{"formula": "Pd3B", "sg": "P6322", "case": "(0001) surface, terminated by half a layer of B over 3 Pd", "xc": "r²SCAN", "electron work function [eV]": 4.76}
{"formula": "La4SiO8", "sg": "Pnma", "case": "Nd dopant on a La site, Wyckoff 4c, x = 0.01, y = 0.25, z = 0.01", "xc": "r2SCAN with HSE06 band edges", "remark": "further charges may be stable; 4f levels left out", "trap level E_t − E_v (0/−1) [eV]": 5.06, "trap depth E_c − E_t (0/−1) [eV]": 0.64, "trap level E_t − E_v (−1/−2) [eV]": 5.51, "trap depth E_c − E_t (−1/−2) [eV]": 0.19}